First-principles data

| formula | symmetry | system | method | remark | result |
|---|---|---|---|---|---|
| A-lanthanum(III) oxide | - | migration of the N<sub>O</sub>–V<sub>O</sub> pair, path: the lowest for long-range travel within one plane, charge -1 | DD-r²SCAN | a rival form or path lies close; not checked against measurements | migration volume (positive if pressure raises the barrier) 3.8 Å³; ∂E<sub>m</sub>/∂ε<sub>biax</sub> in the (001) plane, tensile strain positive 30 meV/%; lowest (signed) strain coefficient of the migration energy among orientations, under uniaxial tension along [100] -4 meV/%; highest change in migration barrier per unit tensile strain over all orientations, uniaxial stress along [100] 25 meV/% |
| monoclinic hafnium dioxide | - | migration of the iron interstitial, path: the lowest for long-range travel, charge +3 | DFT (r2SCAN) | a change of spin could lower the barrier; a rival form or path lies close; not checked against measurements | migration volume (positive if pressure raises the barrier) 7.7 Å³ |
| elemental silicon | - | migration of the Ga<sub>Si</sub>–V<sub>Si</sub> pair, path: the lowest for long-range travel, charge -1 | DD-r²SCAN | the same calculation in r2SCAN missed its lab check | migration volume (positive if pressure raises the barrier) -14.2 Å³; biaxial strain sensitivity of the activation energy for migration, (001) plane, tension positive, signed minimum over orientations 109 meV/%; strain derivative of the migration barrier for biaxial strain in the (001) plane (tensile positive), maximum over orientations 114 meV/%; lowest (signed) strain coefficient of the migration energy among orientations, under uniaxial tension along [110] -17 meV/%; highest change in migration barrier per unit tensile strain over all orientations, uniaxial stress along [110] 123 meV/% |
| ordered Hf<sub>0.5</sub>Zr<sub>0.5</sub>O<sub>2</sub> | #7 | migration of the manganese interstitial, an ordered alloy, path: the lowest for long-range travel along one line, charge +3 | DFT-PBEsol | a rival form or path lies close; not checked against measurements | migration volume (positive if pressure raises the barrier) 6.1 Å³ |
| C-type yttrium(III) oxide | - | migration of the B<sub>Y</sub>–V<sub>Y</sub> pair, path: the lowest for long-range travel, charge -3 | DFT (r2SCAN) | a rival form or path lies close; not checked against measurements | migration volume (positive if pressure raises the barrier) 4.2 Å³; biaxial strain sensitivity of the activation energy for migration, (001) plane, tension positive, signed minimum over orientations -318 meV/%; strain derivative of the migration barrier for biaxial strain in the (001) plane (tensile positive), maximum over orientations 112 meV/%; lowest (signed) strain coefficient of the migration energy among orientations, under uniaxial tension along [110] -242 meV/%; highest change in migration barrier per unit tensile strain over all orientations, uniaxial stress along [110] 94 meV/% |
| α-aluminium oxide | - | migration of the silver interstitial, path: the lowest for long-range travel, charge +2 | DFT-PBEsol | a rival form or path lies close; not checked against measurements | migration volume (positive if pressure raises the barrier) 4.9 Å³ |
| 3C-carborundum | #216 | migration of the N<sub>C</sub>–V<sub>C</sub> pair, path: the lowest for long-range travel, charge +1 | hybrid DFT (HSE06) | a rival form or path lies close; not checked against measurements | migration volume (positive if pressure raises the barrier) 1.4 Å³; biaxial strain sensitivity of the activation energy for migration, (001) plane, tension positive, signed minimum over orientations -217 meV/%; strain derivative of the migration barrier for biaxial strain in the (001) plane (tensile positive), maximum over orientations 326 meV/%; lowest (signed) strain coefficient of the migration energy among orientations, under uniaxial tension along [110] -156 meV/%; highest change in migration barrier per unit tensile strain over all orientations, uniaxial stress along [110] 187 meV/% |
| bixbyite indium sesquioxide | #206 | migration of the arsenic interstitial, path: the lowest for long-range travel, charge +3 | DFT (r2SCAN) | a rival form or path lies close; not checked against measurements | migration volume (positive if pressure raises the barrier) 4.0 Å³; biaxial strain sensitivity of the activation energy for migration, (001) plane, tension positive, signed minimum over orientations -58 meV/%; strain derivative of the migration barrier for biaxial strain in the (001) plane (tensile positive), maximum over orientations -25 meV/%; lowest (signed) strain coefficient of the migration energy among orientations, under uniaxial tension along [110] -66 meV/%; highest change in migration barrier per unit tensile strain over all orientations, uniaxial stress along [110] 49 meV/% |
| gallium monoarsenide | - | migration of the Al<sub>Ga</sub>–V<sub>Ga</sub> pair, path: the lowest for long-range travel, charge -3 | hybrid DFT (HSE06) | a rival form or path lies close; the same calculation in r2SCAN missed its lab check | migration volume (positive if pressure raises the barrier) 1.0 Å³; biaxial strain sensitivity of the activation energy for migration, (001) plane, tension positive, signed minimum over orientations -48 meV/%; strain derivative of the migration barrier for biaxial strain in the (001) plane (tensile positive), maximum over orientations 81 meV/%; lowest (signed) strain coefficient of the migration energy among orientations, under uniaxial tension along [110] -26 meV/%; highest change in migration barrier per unit tensile strain over all orientations, uniaxial stress along [110] 54 meV/% |
| hcp Co | P63/mmc | B migration by the interstitial mechanism, path: the lowest for long-range travel within one plane | RPBE | this method missed its lab check | migration volume (positive if pressure raises the barrier) 1.5 Å³; ∂E<sub>m</sub>/∂ε<sub>biax</sub> in the (001) plane, tensile strain positive 43 meV/%; lowest (signed) strain coefficient of the migration energy among orientations, under uniaxial tension along [100] 4 meV/%; highest change in migration barrier per unit tensile strain over all orientations, uniaxial stress along [100] 16 meV/% |
| monoclinic ZrO2 | P21/c | Mn migration by the interstitial mechanism, path: the lowest for long-range travel along one line, charge +3 | hybrid DFT (HSE06) | a rival form or path lies close; not checked against measurements | migration volume (positive if pressure raises the barrier) 6.4 Å³ |
| β-Ga2O3 | C2/m | Pd migration by the interstitial mechanism, path: the lowest for long-range travel along one line, charge +2 | DFT-PBEsol | a rival form or path lies close; not checked against measurements | migration volume (positive if pressure raises the barrier) 3.0 Å³; ∂E<sub>m</sub>/∂ε<sub>biax</sub> in the (001) plane, tensile strain positive -111 meV/%; dE_m/dε (uniaxial stress ∥ [100], tensile ε > 0) -46 meV/% |
| wurtzite AlN | P63mc | Sn migration by the vacancy mechanism, path: the lowest for long-range travel within one plane, on Al's site, paired with a vacancy of Al, charge -2 | DFT (r2SCAN) | a rival form or path lies close; not checked against measurements | migration volume (positive if pressure raises the barrier) 0.4 Å³; ∂E<sub>m</sub>/∂ε<sub>biax</sub> in the (001) plane, tensile strain positive 14 meV/%; lowest (signed) strain coefficient of the migration energy among orientations, under uniaxial tension along [100] -27 meV/%; highest change in migration barrier per unit tensile strain over all orientations, uniaxial stress along [100] 26 meV/% |
| CuAu-I ordered In<sub>0.5</sub>Ga<sub>0.5</sub>As | #115 | migration of the P<sub>As</sub>–V<sub>As</sub> pair, an ordered alloy, path: the lowest for long-range travel within one plane, charge +1 | hybrid DFT (HSE06) | a rival form or path lies close; not checked against measurements | migration volume (positive if pressure raises the barrier) 14.9 Å³; ∂E<sub>m</sub>/∂ε<sub>biax</sub> in the (001) plane, tensile strain positive -132 meV/%; smallest (signed) strain coefficient of the migration barrier over all orientations, uniaxial tension along tetragonal [100] -80 meV/%; highest slope of migration energy versus tensile strain among orientations, uniaxial stress along [100] (tetragonal axes) -49 meV/% |
| hcp Ru | P63/mmc | Si migration by the vacancy mechanism, path: the lowest for long-range travel, on Ru's site, paired with a vacancy of Ru | RPBE | a rival form or path lies close; the same calculation in PBEsol missed its lab check | migration volume (positive if pressure raises the barrier) 2.2 Å³; ∂E<sub>m</sub>/∂ε<sub>biax</sub> in the (001) plane, tensile strain positive -81 meV/%; lowest (signed) strain coefficient of the migration energy among orientations, under uniaxial tension along [100] -69 meV/%; highest change in migration barrier per unit tensile strain over all orientations, uniaxial stress along [100] 47 meV/% |
| cubic diamond (carbon) | - | migration of the iron interstitial, path: the lowest for long-range travel, charge +1 | DFT-PBEsol | the same calculation in r2SCAN missed its lab check | migration volume (positive if pressure raises the barrier) 1.4 Å³; biaxial strain sensitivity of the activation energy for migration, (001) plane, tension positive, signed minimum over orientations -137 meV/%; strain derivative of the migration barrier for biaxial strain in the (001) plane (tensile positive), maximum over orientations -36 meV/%; lowest (signed) strain coefficient of the migration energy among orientations, under uniaxial tension along [110] -91 meV/%; highest change in migration barrier per unit tensile strain over all orientations, uniaxial stress along [110] 56 meV/% |